Computed values

When In-site Sn with added H close to the a-HfO₂/a-In₂O₃ interface (a-In₂O₃ side of interface 1, d = 6.6 Å) is calculated with HSE06 (remark: one site in one model; not checked against measurements), the binding energy (positive if bound) relative to interstitial H 4.9 Å into the amorphous In₂O₃, Fermi level at the VBM of amorphous In₂O₃ is 0.11 eV, the E_bind (> 0 if bound) relative to interstitial H 4.9 Å into amorphous In₂O₃, E_F at mid-gap (a-In₂O₃) is 0.11 eV and the H binding energy relative to interstitial H 4.9 Å into a-In₂O₃, positive if bound, E_F at the CBM of a-In₂O₃ is 0.11 eV.